compound, symmetry, method, formation energy per atom [eV/atom]
CdInAsS, R3m, r²SCAN+rVV10, -0.6
Hf2Tl2N, P-3m1, DFT (r2SCAN), -0.6
LaHf2N3, P-3m1, DFT (r2SCAN), -1.8
Mn3Fe2GaGe2, Cmcm, DFT (r2SCAN), -0.2
Tl3InSn3O12, P-1, HSEsol, -1.3
TaNbSnC, R-3m, DFT (r2SCAN), -0.4
Al3SbTe3, P-3m1, r²SCAN+rVV10, -0.4
LiSnN, P63mc, r²SCAN+rVV10, -0.3